Calculated properties

formula; space group; system; method; remark; substitution energy [eV]
HgZnSe2; I-42d; copper dopant on a mercury site, on 1 of 10 sublattice sites; DFT (PBEsol); -; 0.6
indium monotelluride; Fm-3m; copper dopant on an indium site, on 1 of 16 sublattice sites; r2SCAN+SOC; doubtful: it includes the strain energy of another functional's geometry; 0.8
Au4Ag; I4/mmm; lithium dopant on a silver site, on 1 of 5 sublattice sites; HSE06 hybrid DFT; -; -1.0
Ti2Co3Sn2; R3m; palladium dopant on a cobalt site (site 3 of 3), on 1 of 12 sublattice sites; DFT (PBEsol); -; 0.0
orthorhombic MnAl6; -; platinum dopant on a manganese site, on 1 of 6 sublattice sites; HSE06 hybrid DFT; -; -3.2
Al6Ge5; R-3c; bismuth dopant on an aluminum site, on 1 of 24 sublattice sites; DFT (PBEsol); -; 1.3
C54 titanium disilicide; Fddd; erbium dopant on a titanium site, on 1 of 12 sublattice sites; r2SCAN meta-GGA; -; 1.8
Ir7Al; Fm-3m; mercury dopant on an aluminum site, on 1 of 4 sublattice sites; DFT-LDA; doubtful: it includes the strain energy of another functional's geometry; 2.9
ilmenite-type ZnTiO3; R-3; Pb substituting for Ti, 1 in 8; DFT (PBEsol); -; 7.4
nickel monoboride; Cmcm; selenium dopant on a boron site, on 1 of 12 sublattice sites; DFT (PBEsol); -; 4.4
Y6Bi2Sb3Te; P-1; tungsten dopant on an antimony site (site 1 of 2), on 1 of 9 sublattice sites; r2SCAN meta-GGA; -; 7.1
Mg3Ga; Pmmn; mercury dopant on a gallium site, on 1 of 8 sublattice sites; PET-MAD-S 1.6 (machine-learned potential); -; -0.3
antiperovskite Ca3SnO; -; bismuth dopant on a tin site, on 1 of 8 sublattice sites; r2SCAN+D3(BJ)-ATM; doubtful; -0.1
Bi2Sb2S3; R-3m; Pb substituting for Sb, 1 in 8; PET-OMAD-S+D3(BJ) (machine-learned potential); -; 0.4
Mg3Ir2ZnSi2; P3m1; Mn substituting for Mg (next to 4 Ir, 4 Mg and 3 Si), 1 in 12; optB88-vdW; doubtful: it includes the strain energy of another functional's geometry; 1.0
Ti2As; Pnma; gallium dopant on an arsenic site, on 1 of 8 sublattice sites; DFT (PBEsol); -; 1.8
Ruddlesden-Popper K3Ni2F7; -; barium dopant on a potassium site (9-fold site), on 1 of 6 sublattice sites; r2SCAN meta-GGA; "not the ground state; doubtful"; -1.1
Sc3InAl3N7; Cm; lead dopant on a scandium site (site 3 of 3), on 1 of 9 sublattice sites; r2SCAN+rVV10; doubtful: the cells may differ in a second way, such as a distortion that only some of them made, so their differences needn't come from the stated change; 8.1
Zn2SiO4; I-42d; Ni substituting for Zn, 1 in 8; r2SCAN meta-GGA; -; 1.7
Ba2Zn2AsSbF2; P4mm; gallium dopant on a zinc site, on 1 of 8 sublattice sites; PET-OMAD-S (machine-learned potential); -; 0.2
BaLa2ZnO5; I4/mcm; gallium dopant on a zinc site, on 1 of 4 sublattice sites; PBEsol+D3(BJ); doubtful: it includes the strain energy of another functional's geometry; 1.1
Sn3SeTe2; P-3m1; As substituting for Se, 1 in 4; r2SCAN meta-GGA; doubtful; 0.7
LaZrTe3; C2/m; tungsten dopant on a zirconium site, on 1 of 6 sublattice sites; PET-OMat-S (machine-learned potential); -; 3.0
TiRuSi; Pnma; aluminum dopant on a silicon site, on 1 of 8 sublattice sites; r2SCAN meta-GGA; -; 1.2
ScHfN2; P4/mmm; bismuth dopant on a hafnium site, on 1 of 8 sublattice sites; r2SCAN+SOC; doubtful: it includes the strain energy of another functional's geometry; 8.1
Cd2Zn3SSe4; R3m; magnesium dopant on a cadmium site (next to 3 S and 1 Se), on 1 of 8 sublattice sites; DFT (PBEsol); -; -1.5
Hf2TaS5Te; P3m1; Cl substituting for S (site 4 of 5), 1 in 20; r2SCAN meta-GGA; doubtful: it includes the strain energy of another functional's geometry; 0.1
KLaTa2O6; Fm-3m; strontium dopant on a potassium site, on 1 of 4 sublattice sites; HSE06 hybrid DFT; -; -0.3
Ca6Ag16N; Im-3m; zirconium dopant on a calcium site, on 1 of 12 sublattice sites; PET-OMat-S (machine-learned potential); -; 0.9
KInBr3; P-3; calcium dopant on a potassium site (9-fold site), on 1 of 8 sublattice sites; DFT-LDA; doubtful: it includes the strain energy of another functional's geometry; -0.3
V3Cu2; I4/mmm; nickel dopant on a copper site, on 1 of 10 sublattice sites; HSE06 hybrid DFT; doubtful: it includes the strain energy of another functional's geometry; -0.4
ZrIrAs; P31m; silicon dopant on an arsenic site (next to 3 Ir and 6 Zr), on 1 of 9 sublattice sites; MS-B86bl; doubtful: it includes the strain energy of another functional's geometry; -0.6